DFT results

Crystal & Case & Functional & Remark & IR intensity per cell from the dynamic dipole normal to the surface [km/mol] \\
\hline
amorphous SiO$_2$ surface model (OH coverage = 4.1 nm⁻²) & band of the antisymmetric deformation of CH3 bonded to N (2 modes per cell) at the reacting site after the step (O)2Hf(NEtMe)2* + H2O → (O)2Hf(NEtMe)(OH)* + HNEtMe (earlier: Hf(NEtMe)4 binds at O-H and loses NEtMe as HNEtMe, then the grafted group loses NEtMe as HNEtMe to another O-H), supercell cross-section 1.5 nm² & rev-vdW-DF2 & not checked against measurements; one small patch, and a learned potential made the glass; the product may have lower forms & 5.0 \\